trigonal AlCuCo (P3m1, trigonal), Pt dopant on a Cu site, dopant: Pt, 11.1% / PBEsol / lattice parameter along the a axis 2.639 Å / length of lattice vector c 6.011 Å / average distance from the dopant site to its 12 nearest neighbors 2.623 Å / ΔV_atom/V_atom 1.212 %
Ti6O (Cmmm) / r²SCAN / lattice parameter along the a axis 4.465 Å / lattice parameter b 8.181 Å / length of lattice vector c 5.752 Å / ρ 4.793 g cm⁻³ / mean nearest-neighbour distance 2.189 Å / separation of the closest pair of atoms 2.043 Å